DFT results

| Compound | Space group | System | Method | Magnetic moment [μB/atom] |
|---|---|---|---|---|
| FeTaS₂Se₂ | P6̄m2, hexagonal | - | rVV10 | 0.26 |
| CePdAs | P6₃/mmc, hexagonal | - | DFT (PBEsol) | 0.33 |
| chromium nitride | P6₃/mmc, hexagonal | on the lattice of MoN | vdW-DF-cx | 0.14 |
| MnTaF₇ | P2₁/m, monoclinic | - | PBE+U | 0.56 |
| FeCo₉ | P6̄m2, hexagonal | - | DFT (PBEsol) | 1.67 |
| κ-Fe₃AlC | - | +1.5% uniaxial strain along [001] | LDA (VWN) | 0.30 |
| copper nickel tin sulfide | I4̄2m, tetragonal | - | DFT (PBE) | 0.12 |
| CaMgMn₂Bi₄ | Pmm2, orthorhombic | at 6 GPa | DFT (PBEsol) | 0.00 |
| Mg7Ti | P-6m2 | -0.75% biaxial strain in the (0001) plane | AM05 | 0.18 |
| MgCoO₂ | R3̄m, rhombohedral | at 4 GPa | DFT (PBEsol) | 0.75 |
| Fe₆CoPt₅ | P4/mmm, tetragonal | - | DFT (PBE) | 1.69 |
| Zr₂VN₃ | C2/m, monoclinic | - | r2SCAN meta-GGA | 0.00 |
| Na₂Fe₃TaO₈ | C2/m, monoclinic | - | r2SCAN meta-GGA | 0.36 |
| NaMnSb | P4/nmm, tetragonal | -1% uniaxial strain along [110] | DFT (PBEsol) | 0.00 |
| CaZnFe₄O₈ | R3m, rhombohedral | - | rSCAN | 0.72 |
| MnFeAlAs | P21 | +2% uniaxial strain along [100], other dimensions held | WC | 0.80 |